Computed values

[r²SCAN] MgSn2O5 in Cc, No. 9: magnetic moment per atom = 0.0 μB/atom
[r²SCAN] Bi2Al4O9 in Pbam, No. 55: lattice thermal conductivity along the most conductive direction at 300 K (r2SCAN) = 9.46 W/m·K